Calculated properties

A Ta-on-Hf substitution adjacent to an interstitial H atom in ordered Hf0.5Zr0.5O2 in Pc, #7 (total magnetization (μB): 1 for q = -1, 0 for q = -2, metastable minimum for q = -1) was studied in DD-r2SCAN (remark: a lower electronic state was found; the host also self-traps holes; such values missed their lab check), where its FWHM at 0 K of the luminescence from hole capture by a centre of charge -2 equals 0.48 eV. Within DD-r2SCAN, a P-on-Al substitution in 2H-aluminium nitride (total spin moment of 1 μB in the -3 charge state and 0 μB in the -4 charge state) (remark: one charge is never the lowest (negative U); an unsure charge correction; such values missed their lab check) is found to have a FWHM at 0 K of the luminescence from hole capture by a centre of charge -4 of 0.54 eV.